r²SCAN predicts that a Zn atom (bonded to 4 O; 2.73 Å from the defect) at an O vacancy with one H 2.8 Å away (charge -1; as H on metal; the missing O was bonded to 1 In, 1 Ga and 2 Zn; the metals nearest to the vacant site are Ga at 1.5 Å, In at 1.8 Å, Zn at 2.7 Å, Zn at 2.9 Å and Zn at 3.0 Å) in amorphous multicomponent oxide with In, Ga and Zn cations in a mole ratio of 3:1:2 (remark: not checked against measurements; a learned potential made the glass; it may ionize in a larger cell; metals trap two of the electrons, and in HSE06 such forms are almost never as stable as charge +1; without the cell's charged background, about 0.2 eV higher per unit of positive charge; with the core hole its sign may differ) has an initial-state chemical shift of the Zn 1s binding energy from its mean in the defect-free film of 0.18 eV and an initial-state contribution to the Zn 1s binding energy shift, referenced to the same atom with no defect present of 0.02 eV. r2SCAN+rVV10 predicts that a Cl atom (in Cl4Hf; bonded to Hf, and to Ga of the surface; accepting an H bond from N) of reacted HfCl4 (turned into Cl4FHf (with F from the slab, on F and Ga)) on GaN(10-10), with one F on each top Ga and one H on each top N (1.01 nm⁻² coverage) (remark: other products may be lower) has an internuclear distance of the chlorine-hafnium bond of 2.89 Å, a bond length between adsorbate Cl and surface Ga of 2.19 Å, an acceptor···H separation in the H bond accepted from N–H of 2.47 Å and a vertical distance above the highest heavy atom of the adsorbate-free surface of 0.5 Å. r2SCAN+rVV10//rev-vdW-DF2 gives the reaction MoO2(acac)2(g) + 5/6 NH3(g) → Mo(s) + 7/4 Hacac(g) + 5/4 CO(g) + 5/12 N2(g) + 5/4 H2O(g) (Hacac: acetylacetone (enol), acac: acetylacetonate) (remark: this method missed its lab check, putting depositions too far uphill) a ΔE$_{rxn}$ (electronic) of 3.43 eV, a Gibbs reaction energy at 200 °C, all gases at 1 bar each of 1.08 eV, a Gibbs reaction energy at 300 °C, all gases at 1 bar each of 0.63 eV and a Gibbs reaction energy at 400 °C, all gases at 1 bar each of 0.19 eV. rev-vdW-DF2//r2SCAN+rVV10 predicts that the ligand transfer F* + BCl3 → Cl* + BFCl2, which hands Cl to a top Sc atom (originally bonded to 5 F; already with 2 Cl in place of as many F) on ScF$_3$(100), fivefold site (cell area 1.62 nm²) (remark: not checked against measurements) has an initial-state adsorption energy E$_{ads}$ (negative values indicate binding) of -1.00 eV. ωB97M-V/SMD//B3LYP-D4 gives the aqueous H$_2$PO$_4$⁻ etch step that breaks the Si-O bond of Si(OH)$_3$-OB(OH)$_3$⁻ (borosilicate glass model cluster) (associative pathway, 3 additional explicit waters, etchant concentration 1 mol/L) (remark: this method missed its lab check; continuum solvation is poor at so high a charge) an electronic energy of the reactant complex relative to the isolated reactants of -77.1 kJ mol⁻¹, a ΔE$_{elec}$ of TS1 (Si–O formation, H transfer) vs. separated reactants of -23.7 kJ mol⁻¹, an adduct-intermediate electronic energy measured from the reactants at infinite separation of -44.0 kJ mol⁻¹, an electronic energy of TS2 (Si-O bond cleavage) relative to the separated reactants of -39.5 kJ mol⁻¹ and an electronic energy of the product complex relative to the isolated reactants of -63.7 kJ mol⁻¹. PBEsol on r2SCAN geometries gives vacancy-mediated migration of Fe in TaC (tantalum(IV) carbide) (space group Fm-3m) (on the C sublattice, in a pair with one C vacancy) (remark: the same calculation in r2SCAN missed its lab check) a diffusion activation energy at constant vacancy concentration of 2.29 eV. r²SCAN gives the Al-H pair (Al on Rh's site and interstitial H) in Rh (space group Fm-3m) (108-site supercell, 3.30 Å apart, sharing 3 host neighbours, H beside 6 Rh) (remark: not checked against measurements) a binding energy of the complex (positive if association is favoured) of 0.051 eV. CCSD(T)//ωB97X-D3(BJ) gives the gas-phase dissociation Mo(NtBu)Cl → MoCl + NtBu (remark: not checked against measurements; some of this molecule's thresholds have a large triples correction) an energy required to break the bond at T = 0 K of 4.98 eV. LC-ωPBE-D3(BJ)/SMD//B3LYP-D4 predicts that cleavage of the Si–O bond of Si(OSiH$_3$)(CH$_3$)$_2$–OSiH$_3$, a molecular model of a low-κ organosilicate dielectric, by a pair of HF molecules in water (microsolvated by 3 additional H2O, c(preassociated etchant) = 1 mol/L, competing associative path, not the lowest path found) (remark: this method missed its lab check) has a Δ‡G at 25 °C (greatest increase from the reactants or any preceding local minimum) of 82.7 kJ mol⁻¹. B3LYP-D4/C-PCM gives the second transition state in the aqueous cleavage of the Ge-O bond of Ge(OH)3-OSiH3 (a cluster model of SiGe's oxide) by F⁻ (6 further explicit waters, etchant at 1 mol/L, associative path; at this point: Ge-O breaks) a distance between the central Ge and the leaving O of 2.718 Å and a magnitude of the imaginary frequency ν‡ of 98 cm⁻¹. PBE0-D3(BJ)/SMD//B3LYP-D4 predicts that the aqueous cleavage of the Al-O bond of Al(OH)F(H2O)-OAl(OH)2(H2O) (a cluster model of Al2O3) by H3PO4 (3 further explicit waters, etchant at 1 mol/L, a path on which the metal first binds the new group) (remark: this method missed its lab check; the metal has fewer neighbors than in many solids, so may react far more easily than its film; the metal may hold too few waters; ωB97M-V's barriers on metals are below measured ones; forms with a further bridge, which can be much lower, were left out) has a Δ‡G at 25 °C (greatest increase from the reactants or any preceding local minimum) of 54.9 kJ mol⁻¹ and a log₁₀(k$_{TST}$/s⁻¹) per bond (25 °C, [etchant] = 1 M) of 3.2. HSE predicts that Er replacing Bi in alpha-dibismuth triselenide (chemical potentials referenced to the elemental phases) (remark: the guest's 4f shell is frozen; not checked against measurements) has a defect formation enthalpy with the Fermi energy at midgap of -4.20 eV, a ground-state defect charge for E$_F$ − E$_V$ = E$_g$/2 of 0.00 e and a defect formation energy ΔH$_D$,q (q = 0, E$_F$ = E$_V$) of -4.20 eV. PBEsol on HSE06 geometries predicts that Cr replacing Al in α-aluminum(III) oxide (charge +1, spin 1, about C1 symmetry, nucleus: Al with 6 O at 1.83 to 2.02 Å, 2.83 Å from the atom with the most spin) (remark: the sign means little, as η is near 1) has a quadrupole coupling constant C$_Q$(²⁷Al) of -2.20 MHz. HSE predicts that the complex formed by B replacing Si and Ge replacing Si in β-trisilicon tetranitride (ground-state configuration in each charge state) (remark: not checked against measurements) has an ε(−1/0) − E$_v$ of 0.85 eV, a shift per unit pressure of the (0/-1) defect level measured from the valence band edge, E$_T$ − E$_V$ of -2 meV/GPa and a rate of change with pressure of E$_C$ − E$_T$ for the (0/-1) level of 16 meV/GPa. r²SCAN predicts that antipolar o-Hf$_{0.5}$Zr$_{0.5}$O$_2$ (Pbca) with 6.25% Sr cation substitution compensated by 3.12% vacancies on the O sublattice (lattice-matched to the polar phase's (111) plane under +2% biaxial strain, own minimum-energy orientation, cation disorder from a single Hf$_{15}$Zr$_{15}$Sr$_2$O$_{62}$ SQS) (remark: not checked against measurements) has an energy relative to the polar orthorhombic Pca2_1 film of -7.1 meV per formula unit. RPBE//r2SCAN+rVV10 gives the reaction Fe* + 3 F* + 3 SiCl4(g) → Fe vacancy + FeCl3(g) + 3 SiFCl3(g) at a top Fe atom (originally bonded to 5 F) on FeF$_3$(01-12), fivefold site (cell area 1.33 nm²) (remark: r2SCAN+rVV10 missed its lab check on which materials etch) an energy of the overall reaction per atom removed of 0.16 eV. LAK on r2SCAN geometries gives an O atom (bonded to 2 Ga and 1 Zn; to 1 In, 2 Ga and 1 Zn without the defect; 2.42 Å from the defect) at interstitial H (charge +1; as a hydroxyl; nearest metals Zn at 2.5 Å, Ga at 2.6 Å, In at 2.6 Å, Ga at 2.8 Å and Ga at 2.8 Å) in amorphous In-Ga-Zn oxide (In:Ga:Zn = 1:4:1) (remark: such values missed their lab check; a learned potential made the glass; includes a lasting rearrangement of the glass) a C_Q (e²qQ/h) of ¹⁷O of 3.02 MHz. optB86b-vdW gives a bilayer of H-WSTe (Te-W-S from the bottom) on H-WSTe (S-W-Te from the bottom) in AbA BaB stacking (stacking notation starts at the bottom, capitals mark anions) (remark: not checked against measurements) an ω$_{shear}$ (rigid layers) of 18.6 cm⁻¹ and a layer-breathing mode (LBM) frequency for rigid layers of 26.0 cm⁻¹. r2SCAN+rVV10 gives the reaction O-H* + Cu(dmap)2 → O-Cu(dmap)* + Hdmap (first ligand exchange; dmap = 1-dimethylamino-2-propoxo) on hydroxylated HfO$_2$ (monoclinic) (-111), 2.3 terminal + 2.3 bridging OH/nm^2 (surface supercell of 1.31 nm²) (remark: this method missed its lab check on barriers) an activation barrier from the adsorbed state of 0.22 eV, a transition-state energy relative to the separated reactants of -1.98 eV and an energy barrier of the reverse surface reaction, from adsorbed products of 0.60 eV. r²SCAN gives the metal atom (of those within 4 Å) whose 1s level changes most at interstitial H (charge +1) in amorphous In-Ga-O with In:Ga = 2:1 (remark: such values missed their lab check; a learned potential made the glass; some sites include a lasting rearrangement of the glass) a mean magnitude of the ⁷¹Ga quadrupole coupling constant C_Q over the 3 sites bonded to 6 O of 24.1 MHz. rev-vdW-DF2 predicts that the surface reaction CH$_3$NH_ads → CH$_3$_ads + NH_ads on NiAl(100), Al termination has a d(C–N) at the transition state for the bond being cleaved of 2.16 Å, an imaginary frequency of the transition state (magnitude, rigid slab) of 609 cm⁻¹, a q$_{Bader}$(ads) at the TS of -1.35 e and a ΔE$_{ZPE}$‡ for the forward reaction of -0.17 eV. transition-state theory on PBEsol with r2SCAN+rVV10's prefactor gives a single Mg adatom on Ir(111) (remark: the same calculation in r2SCAN+rVV10 missed its lab check on barriers; only a scale, as the barrier is under 3 kT) an adatom hop rate per path along the easy diffusion direction at 250 °C of 2.3e+11 s⁻¹ and an adatom hop rate per path along the easy diffusion direction at 400 °C of 4.1e+11 s⁻¹. r2SCAN+rVV10//rev-vdW-DF2 predicts that the MoO$_2$Br$_2$* + SiI$_3$* → MoO$_2$Br* + SiBrI$_3$* step on the (110) surface of Mo$_5$Si$_3$ with Si termination (remark: the same calculation in rev-vdW-DF2 missed its lab check; close to its periodic image, so may depend on the cell's size; the barrier may be far too high, as the top wasn't joined to the reactant; no saddle, as the path falls straight to the products) has a barrier along the proposed path, relative to the separately adsorbed reactants of 0.80 eV. HSE06-D3(BJ)//r2SCAN+rVV10 gives the etch step (*Si)2(*SiH)SiH + F2(g) → (*Si)2SiHF + *SiHF (F2 breaking the Si-Si dimer bond; biaxially strained by +2%) on Si(100)(2×1) with two H atoms per dimer (one on each Si) (in-plane cell area of 1.23 nm²) (remark: its k-points omit Γ, so the gap may be too wide) a calculated E$_g$ of the thin slab before reaction, surface states included of 2.08 eV, a slab valence band maximum (VBM) including surface states, relative to vacuum, before reaction of -5.67 eV, a lowest unoccupied level of the slab relative to the vacuum level before reaction of -3.59 eV, a calculated electronic gap of the thin product slab (surface states included, no gas-phase products present) of 2.09 eV, a highest occupied energy level of the slab relative to vacuum after the reaction step and removal of any gaseous product of -6.00 eV and a lowest unoccupied eigenvalue of the reacted slab, referenced to the vacuum level, with no gas-phase products present of -3.90 eV. LAK ΔSCF on r2SCAN geometries predicts that an O atom (neighbours Zn at 1.97 Å (which has 4 O), Zn at 2.11 Å (4 O), In at 2.18 Å (5 O), In at 2.26 Å (6 O); 2.54 Å from the defect) at interstitial H (charge -1; as H on metal; nearest metals Zn at 1.6 Å, In at 1.9 Å, Zn at 2.4 Å, Zn at 3.1 Å and Zn at 3.4 Å) in amorphous In-Zn oxide (In:Zn = 1:3) (remark: not checked against measurements; a learned potential made the glass; usually not the lowest form at this charge; without the cell's charged background, about 0.2 eV higher per unit of positive charge) has an O 1s core-level shift (CLS) from the mean O binding energy in the pristine film of -0.79 eV. rev-vdW-DF2//r2SCAN+rVV10 gives the reaction NMe2* + H* → HNMe2 (ligand's removal by adsorbed hydrogen; following HNMe2 → NMe2* + H*) on pristine Cu(111) surface (surface supercell of 0.88 nm²) (remark: not checked against measurements) a reaction energy with products at infinite separation of 0.08 eV, a reaction energy to the adsorbed products, before desorption of -0.77 eV and a desorption energy E$_{des}$ (gaseous product) of 0.85 eV. DD-PBE0 predicts that amorphous gallium zinc oxide (Ga:Zn = 5:1 in atomic ratio) with interstitial fluorine (remark: a learned potential made the glass; not checked against measurements; a lower hop is often missed; one hop doesn't show how mobile it is) has a std. dev. over sites of the minimum single-hop F migration energy, charge state -1 of 0.34 eV. DD-PBE0 on HSE06 geometries gives the complex formed by Ca replacing Zr and Ta replacing Zr in monoclinic zirconium(IV) oxide (charge -2, spin 1/2, about C1 symmetry, nucleus: Ta with 7 O at 1.97 to 2.25 Å, part of the defect and with the most spin) (remark: transition-metal guests' couplings missed their lab check; much of the isotropic part may be the PAW potential's error; the PAW potential made test molecules' isotropic parts too large; the orbital term is left out, and may be large; the isotropic part lacks core polarization) an isotropic hyperfine coupling constant of ¹⁸¹Ta of -489 MHz. r2SCAN+rVV10 gives an orthorhombic (Pca2_1) Hf$_{0.5}$Zr$_{0.5}$O$_2$(001) ferroelectric capacitor with Ti-terminated TiN(111) electrodes at zero bias (8 cation planes thick, ordered alloy, rock-salt TiN strained to fit the film, abrupt single-domain model, polarization counted from cubic fluorite, with W in place of the metal of the electrode's first plane at its top interface, polarized away from the top interface, planes counted from the interface that the polarization points away from) (remark: not checked against measurements; the film became distorted at an interface) a DOS(E$_F$) of cation plane 7 of 0.049 per eV per cation and a DOS(E$_F$) of cation plane 8 of 0.30 per eV per cation. GGA-PBEsol predicts that the band of the bend of OH bonded to Si (mixed with the Si-O stretch of OH bonded to Si; motion of the slab's own bonds; the lower in wavenumber of 2 such; 4 modes per cell) at the reacting site before the step O-MoOCl3* + NH3 → O-MoOCl2(NH2)* + HCl (earlier: MoOCl4 binds at O-H and loses Cl as HCl) on SiO$_2$(101) (α-cristobalite, 4.9 single silanols/nm²) (simulation cell of 1.6 nm²) (remark: such values missed their lab check in r2SCAN+rVV10) has an intensity-weighted centroid of the harmonic frequencies of 876 cm⁻¹. RPBE//rev-vdW-DF2 predicts that Cu(Me-amd) adsorbed on Al/Cu-terminated η2-CuAl(001) (axes b < c < a) (Me-amd: N,N'-dimethylacetamidinate) (remark: the same calculation in rev-vdW-DF2 missed its lab check) has a surface binding energy of the adsorbate, E$_b$ (negative if bound) of -3.09 eV and a formation energy ΔE$_f$ with respect to solid copper and gaseous CH$_4$, NH$_3$ and H$_2$ of 4.88 eV. r2SCAN+rVV10 predicts that the reaction Si-O + H2S → Si-SH + H-O of one molecule with one Si-O bond in H-free amorphous silicon oxycarbide with 9 at.% C (Si$_{42}$C$_{10}$O$_{64}$ model) (attack at the Si of one SiO3C1 unit, 1.66 Å bond taken as typical, leaving O shared by 2 Si with a bridging angle of 129°) (remark: the glass is a bond-switching model; other bonds change too) has a ZPE correction to the reaction energy (from the gas-phase molecule and pristine glass) of 0.17 eV.